Simulation summary

Rh(111) (clean surface), surface Rh atom (bonded to 9 Rh, and to Cl of the adsorbate; level with the adsorbate-free surface's top heavy atom; one of 4 alike) beside reacted SiMe2Cl2 (split into C2H6ClSi (on Rh) and Cl (on Rh)), coverage 1.01 per nm² by PBEsol ΔSCF on r2SCAN+rVV10 geometries (remark: its lab check passed, but had no case like this; other products may be lower) => binding energy of the Rh 3d5/2 photoemission line (zero at the Fermi level, calibrated using one measured line) 306.89 eV, E$_{B}$(Rh 3d5/2) − E$_{B}$(substrate Rh 3d5/2) -0.32 eV